With PBEsol+SOC, we obtain for Ni₄Pt [I4/m] a net magnetic moment μ of 0.55 Bohr magnetons per atom. Calculations on Y2Mo2O7 [Fd-3m] (at 5 GPa) with r2SCAN yield a net magnetic moment μ of 0.36 Bohr magnetons per atom. With r2SCAN, we obtain for Mn₄Sc₂SiGeC₂ [Amm2] a net magnetic moment μ of 0.69 Bohr magnetons per atom. In the lab, unstrained NiTlF3 (6H, P63/mmc) shows a saturation moment per atom of 0.084 μB (77 K). Calculations on NiTlF₃ [Pm3̄m] (at the lattice parameters of TlPdF₃) with r2SCAN yield a net magnetic moment μ of 0.40 Bohr magnetons per atom. With HLE17, we obtain for RbFeO6I [P312] (at 10 GPa) a net magnetic moment μ of 0.22 Bohr magnetons per atom. Calculations on In₂Ni₃ [P3̄m1] (at the lattice parameters of Au₃In₂) with r2SCAN yield a net magnetic moment μ of 0.25 Bohr magnetons per atom. Calculations on Ni₁₄PtFe [Amm2] (-0.75% biaxial strain parallel to (100)) with HSE06 yield a net magnetic moment μ of 0.93 Bohr magnetons per atom. Calculations on CrLaSi [P4/nmm] with LDA (remark: doubtful: the run may have ended in a false, metastable or unconverged electronic or spin state) yield a net magnetic moment μ of 0.00 Bohr magnetons per atom. With r2SCAN, we obtain for NiPt₂Co₃Fe₂ [Pmm2] a net magnetic moment μ of 1.63 Bohr magnetons per atom. With PBEsol, we obtain for FeCo4Zn5 [P4/mmm] (remark: doubtful: it relaxed to a cell whose proportions differ from the given one's by over 8%) a net magnetic moment μ of 0.66 Bohr magnetons per atom. Calculations on BaIrSiO6 [P312] (+2.25% shear strain between [0001] and [11-20]) with HSE06 yield a net magnetic moment μ of 0.33 Bohr magnetons per atom. Calculations on Ni₇Mo [Fm3̄m] with r2SCAN-L yield a net magnetic moment μ of 0.24 Bohr magnetons per atom.